First-principles data

DD-r2SCAN predicts that the C_O-C_O associate in α-alumina (most stable geometry for each charge state) (remark: the supercell may bias an open shell's anisotropy; not checked against measurements) has a slope of the formation energy with tensile biaxial strain in the (001) plane (charge +1, Fermi level at the valence band top) of -204 meV/%, a slope of the formation energy with tensile strain under uniaxial stress along [100] (charge +1, Fermi level at the valence band top, minimum over orientations) of -83 meV/% and a slope of the formation energy with tensile strain under uniaxial stress along [100] (charge +1, Fermi level at the valence band top, maximum over orientations) of -60 meV/%.